Computed values

Cd_Al (6-fold site) in CaY2Cu2Al7 in R-3m (1 of 28 replaced) was studied in DFT (LDA), where its DOS within ~0.4 eV of EF equals 0.420 states/eV per atom.
Ti_Ru in RuCuO4 in Pnc2 (1 of 4 replaced) was studied in DFT (r2SCAN) (remark: doubtful: the cells may be in different spin or electronic states, so their differences needn't come from the stated change), where its DOS within ~0.4 eV of EF equals 0.328 states/eV per atom, its DOS spin polarization near EF equals 13.19 % and its cell spin magnetic moment equals 2.011 μ_B.
Within DFT (r2SCAN), P_Te (next to 2 Cu and 2 Zr) in Cu2ZrTe3 in C2/m (1 of 12 replaced) is found to have a DOS within ~0.4 eV of EF of 0.272 states/eV per atom.
Zr substituting for Pd in L12 PdCu3 in Pm-3m (1 in 8) was studied in HISS, where its DOS within ~0.4 eV of EF equals 0.242 states/eV per atom.
LaScI2Br2 in Pm was studied in rVV10, where its DOS within ~0.4 eV of EF equals 0.778 states/eV per atom, its Voigt–Reuss–Hill shear modulus equals 9.74 GPa, its E_VRH equals 25.38 GPa, its mixing enthalpy with respect to P21/m ScIBr and P21/m LaIBr equals 18.11 meV atom⁻¹ and its Poisson's ratio from the Hill-averaged bulk and shear moduli equals 0.303.
Ru6RhAl7 in P4/mmm was studied in DFT (r2SCAN), where its DOS within ~0.4 eV of EF equals 0.656 states/eV per atom, its Voigt–Reuss–Hill shear modulus equals 118.0 GPa, its E_VRH equals 300.4 GPa, its C11 equals 353.4 GPa, its C12 equals 153.9 GPa and its C13 equals 152.7 GPa.
A neutral Ni vacancy (site 1 of 2) in Y2Ni2Te in P-6m2 (35-atom cell) was studied in DFT (PBEsol), where its DOS within ~0.4 eV of EF equals 0.749 states/eV per atom.
Within hybrid DFT (HSE06), neutral C_i in Ba2SrIn in P4mm (simulation box of 32 atoms) is found to have a DOS within ~0.4 eV of EF of 0.896 states/eV per atom.
Neutral Ta_Ti (site 2 of 3) in Ti3Ta2NbRu6 in I4mm (simulation box of 24 atoms) was studied in DFT (r2SCAN), where its DOS within ~0.4 eV of EF equals 1.110 states/eV per atom.
Within GFN1-xTB (tight binding), Pt5S4Se5Te in P3m1 is found to have a DOS within ~0.4 eV of EF of 0.315 states/eV per atom.
Cd substituting for Ta in AlB2-type TaB2 in P6/mmm (1 in 24) was studied in r2SCAN+SOC, where its DOS within ~0.4 eV of EF equals 0.298 states/eV per atom.
Within LAK, Hf_Y in YIr2Si2 in Cmme (1 of 6 replaced) is found to have a DOS within ~0.4 eV of EF of 0.400 states/eV per atom.
Ti2Ir2Co2ZnGa in P-4m2 was studied in DFT (r2SCAN), where its DOS within ~0.4 eV of EF equals 0.349 states/eV per atom, its DOS spin polarization near EF equals 49.99 % and its largest single-site spin moment (m_max) equals 1.114 μ_B.
Within r2SCAN+SOC, O substituting for N (next to 3 Mo and 3 Ti) in TiMo2RuN4 in P-3m1 (1 in 16) (remark: doubtful: the cells may differ in a second way, such as a distortion that only some of them made, so their differences needn't come from the stated change) is found to have a DOS within ~0.4 eV of EF of 0.574 states/eV per atom.
CeSeF in P4/nmm was studied in TM, where its DOS within ~0.4 eV of EF equals 1.164 states/eV per atom, its DOS spin polarization near EF equals 97.24 % and its largest single-site spin moment (m_max) equals 0.964 μ_B.
Within HISS, SnSbTe3 in P2_1/m is found to have a DOS within ~0.4 eV of EF of 0.346 states/eV per atom.